DFT (r2SCAN) predicts that LiPd2In4 (space group P4/mmm) has a resistivity at 300 K of a square wire 8 nm wide in r2SCAN, with any correction for spin-orbit coupling of 20.4 μΩ cm, a Drude lifetime of the electrons at 300 K in r2SCAN, with any correction for spin-orbit coupling of 11.7 fs, a phonon-limited resistivity at 77 K by Ziman's formula of 1.52 μΩ cm, a plasma energy in r2SCAN, with any correction for spin-orbit coupling of 7.42 eV, a rise of the phonon-limited resistivity with temperature at 300 K in r2SCAN, with any correction for spin-orbit coupling of 0.349 % per K and a ratio of the highest to the lowest resistivity by direction in r2SCAN, with any correction for spin-orbit coupling of 1.11.
DFT (r2SCAN) predicts that V3N2 (space group R-3c) has a resistivity at 300 K of a square wire 8 nm wide in r2SCAN, with any correction for spin-orbit coupling of 65.8 μΩ cm, a Drude lifetime of the electrons at 300 K in r2SCAN, with any correction for spin-orbit coupling of 7.7 fs, a phonon-limited resistivity at 77 K by Ziman's formula in r2SCAN, with any correction for spin-orbit coupling of 4.04 μΩ cm, a plasma energy in r2SCAN, with any correction for spin-orbit coupling of 3.41 eV, a rise of the phonon-limited resistivity with temperature at 300 K in r2SCAN, with any correction for spin-orbit coupling of 0.436 % per K and a ratio of the highest to the lowest resistivity by direction of 1.05.